Simulation summary

the relaxation of a second structure type (r2SCAN) predicts that half-Heusler ScAuSn has an E$_{g}$(ZrBeSi-type) − E$_{g}$(original phase) at the DFT level of -0.23 eV and a volume change on transformation to the ZrBeSi-type structure of -8.3 %. the relaxation of a second structure type (r2SCAN) gives half-Heusler VRuSb in F$\bar{4}$3m, no. 216 an E$_{g}$(ZrBeSi-type) − E$_{g}$(original phase) at the DFT level of -0.45 eV and a volume change on transformation to the ZrBeSi-type structure of -5.6 %. the relaxation of a second structure type (r2SCAN) predicts that MgCuAs in F-43m has an E$_{g}$(ZrBeSi-type) − E$_{g}$(original phase) at the DFT level of 0.00 eV and a volume change on transformation to the ZrBeSi-type structure of 0.8 %. the relaxation of a second structure type (r2SCAN) predicts that half-Heusler FeTiTe has an E$_{g}$(ZrBeSi-type) − E$_{g}$(original phase) at the DFT level of -1.28 eV and a volume change on transformation to the ZrBeSi-type structure of -1.2 %. the relaxation of a second structure type (r2SCAN) gives ZrPdSn in F-43m an E$_{g}$(ZrBeSi-type) − E$_{g}$(original phase) at the DFT level of -0.56 eV and a volume change on transformation to the ZrBeSi-type structure of -10.0 %. the relaxation of a second structure type (r2SCAN) predicts that MgAuSb in F$\bar{4}$3m, no. 216 has an E$_{g}$(ZrBeSi-type) − E$_{g}$(original phase) at the DFT level of 0.00 eV and a volume change on transformation to the ZrBeSi-type structure of -4.5 %. the relaxation of a second structure type (r2SCAN) predicts that LaPtSb in F$\bar{4}$3m, no. 216 has an E$_{g}$(ZrBeSi-type) − E$_{g}$(original phase) at the DFT level of -0.31 eV and a volume change on transformation to the ZrBeSi-type structure of -4.2 %. the relaxation of a second structure type (r2SCAN) gives half-Heusler ZrPtSn an E$_{g}$(ZrBeSi-type) − E$_{g}$(original phase) at the DFT level of -1.12 eV and a volume change on transformation to the ZrBeSi-type structure of -11.0 %. the relaxation of a second structure type (r2SCAN) gives CoScTe in F-43m an E$_{g}$(ZrBeSi-type) − E$_{g}$(original phase) at the DFT level of -1.05 eV and a volume change on transformation to the ZrBeSi-type structure of 2.1 %.